Computed values

## CrGe (space group P6/mmm), (10$\bar{1}$0) face, thickness t = 5.7 Å
DFT (PBEsol) results
remark: doubtful
surface formation energy: 2.04 J/m²

## Ni2AuAgSn4 (space group C2/m), (010) surface, 4.1 Å film
HSE06 hybrid DFT results
remark: doubtful: it includes the strain energy of another functional's geometry
surface formation energy: 0.89 J/m²

## Ca$_2$BiS (space group R$\bar{3}$m), (11$\bar{2}$0) face, thickness t = 4.0 Å
optPBE-vdW results
remark: doubtful: it includes the strain energy of another functional's geometry
surface formation energy: 0.69 J/m²

## GaAl$_2$PSb$_2$ (space group Imm2), (100) face, thickness t = 10.5 Å
MS1 results
remark: doubtful: it includes the strain energy of another functional's geometry
surface formation energy: 0.63 J/m²